DFT results

compound & symmetry & functional & theoretical E_gap [eV] \\
\hline
RbK2CoO4 & I-42m & HSE06 & 2.38 \\
AgZnF3 & R-3c & HSE06 & 3.74 \\
CsBaVS4 & P21/m & HSE06 & 2.48 \\
triclinic CdAl₂SeS₃ & P1, no. 1 & HSE06 & 3.58 \\